monoclinic Co2GeNiPdSi3 (space group Pm, #6), 2:2 superlattice | DFT (r2SCAN) (remark: doubtful: it includes the strain energy of another functional's geometry) | formation enthalpy: -0.4 eV atom⁻¹
La4Sb2F4BrCl (space group Pmm2), 1 + 1 superlattice | DFT-PBE | formation enthalpy: -2.6 eV atom⁻¹
monoclinic SSe2TeTi2 (space group Pm, #6) | r2SCAN+D3(BJ) | formation enthalpy: -1.1 eV atom⁻¹
tetragonal MnNi2Pd (space group I-4m2, #119) | DFT-PBEsol (remark: not the ground state) | formation enthalpy: 0.0 eV atom⁻¹